Simulation summary

When a single Zr adatom at a type-A step edge (square microfacet) of Cu(111) is calculated with transition-state theory on RPBE with r2SCAN+rVV10's prefactor (remark: the same calculation in r2SCAN+rVV10 missed its lab check on barriers; the adatom is metastable, as it's lower once it enters or rearranges the surface), the hop-over (roll-over) step-descent rate per path at 25 °C is 0.00014 s⁻¹, the hop-over (roll-over) step-descent rate per path at 100 °C is 0.24 s⁻¹, the hop-over (roll-over) step-descent rate per path at 250 °C is 1100 s⁻¹ and the hop-over (roll-over) step-descent rate per path at 400 °C is 130000 s⁻¹.